Simulation summary

Within PBEsol, Zr diffusion along the coincidence interface of Ir(111) with Ti-terminated TiN(111) (matched at 16:13 surface cells, rotated by 13.9°, TiN strained by 0.8% and 0.8%) (remark: the same calculation in r2SCAN missed its lab check; an idealized interface; metastable, as the host can rebuild around the defect) is found to have a vacancy-mediated migration barrier of substitutional Zr on Ir sites along [-101], as an Zr–vacancy pair of 2.80 eV and a vacancy-mediated migration barrier of substitutional Zr on Ir sites along [1-21], as an Zr–vacancy pair of 2.80 eV.